Simulation summary

LaFeCN (100) [P4/nmm], 7.2 Å film by PBEsol+DMFT => largest lasting moment of a d shell in the paramagnet 0.806 μB, largest instantaneous moment of a d shell 1.925 μB, mass enhancement of the quasiparticles 1.694
InAl₅As₆ [R3], neutral arsenic vacancy (VAs) (site 1 of 4), 24-atom cell by MS1 (remark: doubtful) => net spin moment of the cell 1.001 μB
Ta₂Ru₃Al (101) [P4/mmm], 5.9 Å film by GGA-PBEsol => surface energy 3.2 J/m2
HfZr3S8 [P2/m], sheet, 2 layers by MGGAC => electron affinity 5.4 eV
MgGaAlSe2S2 [C2] by HSE => computed band gap 3.6 eV
GaSeF [Pnnm], sheet, 1 layer by r2SCAN+D3(BJ) => cleavage energy 0.4 J/m2
AgCuAlGaSe₄ [Pm] by DFT-LDA => computed band gap 0.0 eV
CsSmS2 [R-3m] by r²SCAN (remark: doubtful: the average over energy may be far from the value at the Fermi level itself, and can even change the other way) => density of states within about 0.2 eV of the Fermi level 0.649 states/eV per atom
wolframite InNbO₄, lithium on the indium site (LiIn), 1 in 8 by HSE => lattice constant a 4.826 Å, lattice constant b 5.832 Å, lattice constant c 5.168 Å, mean distance from the doped site to its 6 nearest neighbours 2.211 Å, change in volume per atom 0.895 %
RuCo₂Ni₂Al₅ [Amm2] by vdW-DF2 => density of states within about 0.2 eV of the Fermi level 0.512 states/eV per atom, spin polarisation near the Fermi level 5.12 %, largest spin moment on one atom 0.273 μB
Y₂Au₂Bi (100) [P4/mbm], 11.8 Å film by HSE12 => work function 3.6 eV
RuCoGaGe (110) [F4̄3m], 6.2 Å film by HSE => work function 4.7 eV
Nb₅IrRh₄ (101) [P4/mmm], 5.6 Å film by DFT-LDA => density of states within about 0.2 eV of the Fermi level 1.081 states/eV per atom
MoNi₉Ga₂ [P4/mmm], neutral molybdenum vacancy (VMo), 48-atom cell by GGA-PBEsol => density of states within about 0.4 eV of the Fermi level 0.961 states/eV per atom, spin polarisation near the Fermi level -8.68 %, net spin moment of the cell 2.472 μB, largest spin moment on one atom 0.115 μB
In3GaP2Sb2 [R3m], (11-20) surface, 4.3 Å film by GGA-PBEsol => surface energy 0.4 J/m2
Mg₂Ti₄CN (112̄0) [P3̄m1], 7.6 Å film by HSE => computed band gap 0.0 eV
CaAg₄Al₆ [P6̄m2], cadmium on the silver site (CdAg) (9-fold site), 1 in 12 by GGA-PBEsol => substitution energy 1.0 eV
KSrSb [P63/mmc] by GGA-PBEsol => bulk modulus 27 GPa
As₂SO₂ [C2] by rev-vdW-DF2 (remark: doubtful) => lattice constant b 4.319 Å
Co₂AgCu (112̄0) [R3̄m], 3.9 Å film by GGA-PBEsol => magnetic moment 0.9 μB/atom
In₃Al₂P₄As (010) [Imm2], 8.1 Å film by vdW-DF2 (remark: doubtful: it includes the strain energy of another functional's geometry) => surface energy 0.7 J/m2
Ca₃Ir₂Ge₄ [C2/m], iron on the iridium site (FeIr), 1 in 8 by HSE12 => density of states within about 0.4 eV of the Fermi level 0.299 states/eV per atom, spin polarisation near the Fermi level 2.06 %
Sr₂Ag₃Zn₄Sn [C222], cadmium on the zinc site (CdZn) (site 1 of 3), 1 in 12 by GGA-PBEsol => substitution energy 0.0 eV
Cs₃RbTe₂Cl₈Br₄ [P4̄m2] by GGA-PBEsol => bulk modulus 11 GPa
Ti₆Ni₇ [R3̄m], neutral titanium vacancy (VTi) (15-fold site), 52-atom cell, Ti-rich by GAM (remark: doubtful: it includes the strain energy of another functional's geometry) => formation energy 3.8 eV
Nb [P6₃/mmc], substitutional molybdenum dopant (MoNb) (16-fold site), 1 in 36 by HSE => substitution energy 0.9 eV
Sr2Bi2O2Te3 [C2/m], (010) surface, 8.5 Å film by HSE => computed smallest direct gap 1.558 eV
TiNb₇ [I4/mmm] by PET-OMAD-S (machine-learned potential) => formation energy 0.0 eV/atom
Cs2Se [Fdd2], (010) surface, 14.4 Å film by GGA-PBEsol => electron affinity 1.0 eV
Na₆TeSeH₂ [Fm3̄m] by rVV10 => volume 20 Å³/atom
In₃GaAl₂N₆ [C2] by GGA-PBEsol => electron effective mass 0.13 m_e
Sc₄Al₄SO₁₁ [P1], close pair by HSE => lattice constant a 7.432 Å, lattice constant b 7.285 Å, lattice constant c 7.363 Å, shortest distance between the two S atoms 2.852 Å